formula	case	method	remark	result
a parallel bilayer of H-MoTe2 in AbA BcB stacking	sites lettered from the bottom, anions in capitals, doped by two symmetric gates, carriers at 300 K, atoms held fixed	rev-vdW-DF2	not checked against measurements	share of the carriers on layer 1 from the bottom with 3×10¹³ holes per cm² 0.41; share of the carriers on layer 2 from the bottom with 3×10¹³ holes per cm² 0.59; share of the carriers on layer 1 from the bottom with 1×10¹³ holes per cm² 0.38; share of the carriers on layer 2 from the bottom with 1×10¹³ holes per cm² 0.62; share of the carriers on layer 1 from the bottom with 0.3×10¹³ holes per cm² 0.37; share of the carriers on layer 2 from the bottom with 0.3×10¹³ holes per cm² 0.63
bilayer MoSSe with the Se–Se interface (S–Mo–Se/Se–Mo–S) and AbA BcB stacking	notation starts at the bottom, capitals mark anions, charge added by symmetric dual gating, carriers thermalized at 300 K, structure kept fixed	LDA	not checked against measurements	share of the carriers on layer 1 from the bottom with 3×10¹³ holes per cm² 0.46; share of the carriers on layer 2 from the bottom with 3×10¹³ holes per cm² 0.54; share of the carriers on layer 1 from the bottom with 1×10¹³ holes per cm² 0.45; share of the carriers on layer 2 from the bottom with 1×10¹³ holes per cm² 0.55; share of the carriers on layer 1 from the bottom with 0.3×10¹³ holes per cm² 0.45; share of the carriers on layer 2 from the bottom with 0.3×10¹³ holes per cm² 0.55
3-layer stack of BN in Ab Ca Ab stacking	notation starts at the bottom, capitals mark anions, charge added by symmetric dual gating, carriers thermalized at 300 K, structure kept fixed	rev-vdW-DF2 with spin-orbit coupling	not checked against measurements	share of the carriers on layer 1 from the bottom with 3×10¹³ holes per cm² 0.31; share of the carriers on layer 2 from the bottom with 3×10¹³ holes per cm² 0.39; share of the carriers on layer 3 from the bottom with 3×10¹³ holes per cm² 0.31; share of the carriers on layer 1 from the bottom with 1×10¹³ holes per cm² 0.20; share of the carriers on layer 2 from the bottom with 1×10¹³ holes per cm² 0.61; share of the carriers on layer 3 from the bottom with 1×10¹³ holes per cm² 0.20
AbbA-BccB-CaaC-stacked 3-layer InSe	notation starts at the bottom, capitals mark anions, charge added by symmetric dual gating, carriers thermalized at 300 K, structure kept fixed	LDA	not checked against measurements	share of the carriers on layer 1 from the bottom with 3×10¹³ holes per cm² 0.28; share of the carriers on layer 2 from the bottom with 3×10¹³ holes per cm² 0.44; share of the carriers on layer 3 from the bottom with 3×10¹³ holes per cm² 0.28; share of the carriers on layer 1 from the bottom with 1×10¹³ holes per cm² 0.26; share of the carriers on layer 2 from the bottom with 1×10¹³ holes per cm² 0.47; share of the carriers on layer 3 from the bottom with 1×10¹³ holes per cm² 0.27
WS2 multilayer with 3 layers ordered AbA, CaC, AbA from bottom to top	notation starts at the bottom, capitals mark anions, charge added by symmetric dual gating, carriers thermalized at 300 K, structure kept fixed	r2SCAN+rVV10	not checked against measurements	share of the carriers on layer 1 from the bottom with 3×10¹³ holes per cm² 0.26; share of the carriers on layer 2 from the bottom with 3×10¹³ holes per cm² 0.47; share of the carriers on layer 3 from the bottom with 3×10¹³ holes per cm² 0.26; share of the carriers on layer 1 from the bottom with 1×10¹³ holes per cm² 0.24; share of the carriers on layer 2 from the bottom with 1×10¹³ holes per cm² 0.52; share of the carriers on layer 3 from the bottom with 1×10¹³ holes per cm² 0.24
bilayer SnSe2 stacked AbC AcB with one layer rotated in plane by 180°	notation starts at the bottom, capitals mark anions, charge added by symmetric dual gating, carriers thermalized at 300 K, structure kept fixed	rev-vdW-DF2	not checked against measurements	share of the carriers on layer 1 from the bottom with 3×10¹³ holes per cm² 0.56; share of the carriers on layer 2 from the bottom with 3×10¹³ holes per cm² 0.44; share of the carriers on layer 1 from the bottom with 1×10¹³ holes per cm² 0.59; share of the carriers on layer 2 from the bottom with 1×10¹³ holes per cm² 0.41; share of the carriers on layer 1 from the bottom with 0.3×10¹³ holes per cm² 0.61; share of the carriers on layer 2 from the bottom with 0.3×10¹³ holes per cm² 0.39
a 3-layer stack of MoS2 in AbA CaC AbA stacking	sites lettered from the bottom, anions in capitals, doped by two symmetric gates, carriers at 300 K, atoms held fixed	rev-vdW-DF2	not checked against measurements	share of the carriers on layer 1 from the bottom with 3×10¹³ holes per cm² 0.25; share of the carriers on layer 2 from the bottom with 3×10¹³ holes per cm² 0.50; share of the carriers on layer 3 from the bottom with 3×10¹³ holes per cm² 0.25; share of the carriers on layer 1 from the bottom with 1×10¹³ holes per cm² 0.23; share of the carriers on layer 2 from the bottom with 1×10¹³ holes per cm² 0.54; share of the carriers on layer 3 from the bottom with 1×10¹³ holes per cm² 0.23
vertical heterojunction of single-layer MoSe2 over single-layer WSe2 in parallel AbA CaC stacking	bottom-up stacking notation, uppercase anions, strained into a commensurate 1×1 cell, clamped-ion calculation with symmetric dual-gate doping and 300 K carriers	rev-vdW-DF2 with spin-orbit coupling	not checked against measurements	share of the carriers on layer 1 from the bottom with 3×10¹³ holes per cm² 0.83; share of the carriers on layer 2 from the bottom with 3×10¹³ holes per cm² 0.17; share of the carriers on layer 1 from the bottom with 1×10¹³ holes per cm² 0.97; share of the carriers on layer 2 from the bottom with 1×10¹³ holes per cm² 0.03; share of the carriers on layer 1 from the bottom with 0.3×10¹³ holes per cm² 0.98; share of the carriers on layer 2 from the bottom with 0.3×10¹³ holes per cm² 0.02
a parallel bilayer of WS2 on MoS2 in AbA BcB stacking	sites lettered from the bottom, anions in capitals, strained to a common lattice, doped by two symmetric gates, carriers at 300 K, atoms held fixed	LDA	not checked against measurements	share of the carriers on layer 1 from the bottom with 3×10¹³ holes per cm² 0.43; share of the carriers on layer 2 from the bottom with 3×10¹³ holes per cm² 0.57; share of the carriers on layer 1 from the bottom with 1×10¹³ holes per cm² 0.42; share of the carriers on layer 2 from the bottom with 1×10¹³ holes per cm² 0.58; share of the carriers on layer 1 from the bottom with 0.3×10¹³ holes per cm² 0.42; share of the carriers on layer 2 from the bottom with 0.3×10¹³ holes per cm² 0.58
3-monolayer MoSe2 film with AbA–BcB–CaC stacking order	notation starts at the bottom, capitals mark anions, charge added by symmetric dual gating, carriers thermalized at 300 K, structure kept fixed	rev-vdW-DF2 with spin-orbit coupling	not checked against measurements	share of the carriers on layer 1 from the bottom with 3×10¹³ holes per cm² 0.18; share of the carriers on layer 2 from the bottom with 3×10¹³ holes per cm² 0.51; share of the carriers on layer 3 from the bottom with 3×10¹³ holes per cm² 0.32; share of the carriers on layer 1 from the bottom with 1×10¹³ holes per cm² 0.15; share of the carriers on layer 2 from the bottom with 1×10¹³ holes per cm² 0.56; share of the carriers on layer 3 from the bottom with 1×10¹³ holes per cm² 0.29
parallel-stacked bilayer MoSi2N4 (AbBcBbA BcCaCcB)	notation starts at the bottom, capitals mark anions, charge added by symmetric dual gating, carriers thermalized at 300 K, structure kept fixed	rev-vdW-DF2 with spin-orbit coupling	not checked against measurements	share of the carriers on layer 1 from the bottom with 3×10¹³ holes per cm² 0.60; share of the carriers on layer 2 from the bottom with 3×10¹³ holes per cm² 0.40; share of the carriers on layer 1 from the bottom with 1×10¹³ holes per cm² 0.73; share of the carriers on layer 2 from the bottom with 1×10¹³ holes per cm² 0.27; share of the carriers on layer 1 from the bottom with 0.3×10¹³ holes per cm² 0.87; share of the carriers on layer 2 from the bottom with 0.3×10¹³ holes per cm² 0.13